First-principles data

## Pb<sub>5</sub>S<sub>4</sub>Te (C2/m, No. 12)
DFT-r2SCAN results
cell length a: 14.23 Å
b-axis lattice constant: 4.302 Å
cell parameter along the c axis: 10.58 Å
ρ<sub>calc</sub>: 7.610 g/cm3
average nearest-neighbor distance: 2.967 Å
conventional unit cell angle β: 119.5 °

## SnCdNa<sub>2</sub>Te<sub>4</sub> (I-4, No. 82)
DFT-HSE06 results
calculated smallest valence-to-conduction band gap at the same k-point: 1.964 eV
hole effective mass (harmonic mean over directions): 0.461 m_0

## Mg<sub>2</sub>SrSi<sub>2</sub> (I4/mmm, No. 139)
SCAN+rVV10 results
ΔH<sub>f</sub>: -0.4 eV/atom

## NiPtGeSi (Pmc2<sub>1</sub>, No. 26)
HISS results
electronic DOS in a window of about ±0.2 eV centered on the Fermi energy: 0.158 states/eV per atom

## OsRbCsO<sub>2</sub>F<sub>4</sub> (Cm, No. 8), (001) plane strained biaxially by +3%, remaining dimensions unchanged
DFT-PBEsol results
lowest Γ-point phonon frequency excluding acoustic modes (imaginary reported as negative): 37.89 cm^-1

## Li<sub>3</sub>Cl<sub>2</sub>At (Imm2, No. 44), +1.2% equibiaxial strain in (001)
HISS results
volume per atom: 25 A^3/atom

## GeSiC (P3m1, No. 156)
HSE12s results
electronic DOS in a window of about ±0.2 eV centered on the Fermi energy: 0.145 states/eV per atom

## Al<sub>2</sub>PtTi (P4/mmm, No. 123)
PET-OMat-S (machine-learned potential) results
bulk modulus B<sub>0</sub>: 131 GPa